| Crystal | System | Theory | Remark | Result |
|---|---|---|---|---|
| amorphous In-Ga mixed oxide with a molar In-to-Ga ratio of 1:5 | 60 Ga atoms, defect-free, melt-quenched sample 7 | HSE06 on r2SCAN geometries | such values missed their lab check; a learned potential made the glass | all-site mean magnitude of C_Q (eQV_zz/h) for ⁷¹Ga 17.5 MHz; mean absolute ⁷¹Ga quadrupolar coupling constant C_Q over the 26 sites coordinated by 4 O atoms 18.8 MHz; mean absolute ⁷¹Ga quadrupolar coupling constant C_Q over the 29 sites coordinated by 5 O atoms 16.8 MHz; mean absolute ⁷¹Ga quadrupolar coupling constant C_Q over the 5 sites coordinated by 6 O atoms 15.0 MHz |
| amorphous In-Ga mixed oxide with a molar In-to-Ga ratio of 2:1 | 24 Ga atoms, defect-free, melt-quenched sample 4 | HSE06 on r2SCAN geometries | such values missed their lab check; a learned potential made the glass | all-site mean magnitude of C_Q (eQV_zz/h) for ⁷¹Ga 18.8 MHz; mean absolute ⁷¹Ga quadrupolar coupling constant C_Q over the 7 sites coordinated by 4 O atoms 20.4 MHz; mean absolute ⁷¹Ga quadrupolar coupling constant C_Q over the 16 sites coordinated by 5 O atoms 18.5 MHz |
| amorphous multicomponent oxide with In, Ga and Zn cations in a mole ratio of 1:3:6 | 21 Ga atoms, defect-free, melt-quenched sample 6 | r²SCAN | such values missed their lab check; a learned potential made the glass | all-site mean magnitude of C_Q (eQV_zz/h) for ⁷¹Ga 18.4 MHz; mean absolute ⁷¹Ga quadrupolar coupling constant C_Q over the 19 sites coordinated by 4 O atoms 18.8 MHz |